Calculated properties

According to MS-PBEl, Au5Mn in P-62m has a density of states within about 0.2 eV of the Fermi level of 0.348 states/eV per atom, a spin polarisation near the Fermi level of -18.41 % and a largest spin moment on one atom of 4.250 μB.

At the PBEsol+SOC level, RhKF6 in R-3 (P = 20 GPa) shows a density of states within about 0.2 eV of the Fermi level of 0.592 states/eV per atom, a largest spin moment on one atom of 1.085 μB and a largest orbital moment on one atom, in size of 0.173 μB.